Calculated properties

AlN, (Mg(Al) + Va(Al)) complex, net spin 2 μB at charge +2 and 1 μB at charge +1, in a metastable form at charge +1; HISS (remark: the same atoms are lower as another defect; one charge is never the lowest (negative U); this method missed its lab check); (2+/+) charge transition level above the VBM: 1.36 eV; (2+/+) charge transition level below the CBM: 5.26 eV
MgAl2O4 spinel, point defect Sb(Mg); DD-RSH-CAM (remark: the host's gap may be too wide); acceptor ionization energy (0/-): 7.47 eV; (0/-) charge transition level below the CBM: 1.76 eV
β-Si3N4, (C(Si) + Ti(Si)) complex, net spin 1 μB at charge +1 and 0 μB at charge 0, in a metastable form at charge 0; DD-r2SCAN; (+/0) charge transition level above the VBM: 1.77 eV; donor ionization energy (+/0): 5.18 eV
diamond cubic Si in Fd-3m, Au on Si's site next to N on Si's site, net spin 1 μB at charge +1 and 2 μB at charge 0; HISS (remark: the spin is unsure; this method missed its lab check); (+/0) charge transition level above the VBM: 0.27 eV; donor ionization energy (+/0): 1.16 eV
α-quartz GeO2, point defect Ag(Ge); r2SCAN with HSE06 band edges (remark: not converged with the cell's size; less sure for a partly filled d or f shell; the host's gap may be too narrow); (3+/2+) charge transition level above the VBM: 1.66 eV; (3+/2+) charge transition level below the CBM: 3.83 eV; (2+/0) charge transition level above the VBM: 1.86 eV; (2+/0) charge transition level below the CBM: 3.63 eV
monoclinic HfO2 in P21/c, point defect Re(Hf); G0W0 from r2SCAN + r2SCAN relaxation energies (remark: spin-orbit coupling matters here, and is left out; less sure for a partly filled d or f shell; an unsure finite-size correction; the host's gap may be too narrow; not converged with the cell's size; not checked against measurements); (4-/5-) charge transition level above the VBM: 5.18 eV
MgO, point defect C(O), net spin 2 μB at charge 0 and 1 μB at charge -1; r²SCAN (remark: this method missed its lab check); acceptor ionization energy (0/-): 3.03 eV; (0/-) charge transition level below the CBM: 2.67 eV
tetragonal BaTiO3, point defect Ca(Ti); r2SCAN with HSE06 band edges + a polaron self-interaction correction (remark: the perfect host is probably unstable at 0 K; a charge may not be stable; the host's gap is unsure; the carriers probably lie mostly on the host's atoms); acceptor ionization energy (0/-): 0.28 eV; (0/-) charge transition level below the CBM: 3.03 eV; (-/2-) charge transition level above the VBM: 0.45 eV; (-/2-) charge transition level below the CBM: 2.85 eV
2% biaxially tensile-strained free-standing ML 2H-MoS2 containing one F_S defect; HSE (remark: such values missed their lab check); (+/0) charge transition level above the VBM: 0.81 eV; donor ionization energy (+/0): 0.94 eV; ε(+1/0) − E_vac: -5.47 eV; acceptor ionization energy (0/-): 1.92 eV; (0/-) charge transition level below the CBM: -0.17 eV; ε(0/-1) − E_vac: -4.35 eV
tetragonal ordered AlSb0.5As0.5 in P-4m2, point defect Mo(i), an ordered alloy; G0W0 from r2SCAN + r2SCAN+rVV10 relaxation energies (remark: a lower state may be missing; spin-orbit coupling matters here, and is left out; less sure for a partly filled d or f shell; not converged with the cell's size; not checked against measurements); (+/0) charge transition level above the VBM: 0.95 eV
germanium-I, substitutional Ce impurity; HSE (remark: an unsure finite-size correction; spin-orbit coupling matters here, and is left out; less sure for a partly filled d or f shell; a charge may not be stable; not converged with the cell's size; this method missed its lab check); (+/0) charge transition level above the VBM: 0.07 eV; donor ionization energy (+/0): 0.69 eV; acceptor ionization energy (0/-): 0.25 eV; (0/-) charge transition level below the CBM: 0.51 eV
m-ZrO2, (La(Zr) + N(O)) complex, in its lowest form at each charge; r²SCAN (remark: not checked against measurements); (3+/+) charge transition level above the VBM: 0.82 eV; d(ET − EV)/dp, +3/+1 level: -13 meV/GPa; linear pressure coefficient of E_CBM − ε(+3/+1): 14 meV/GPa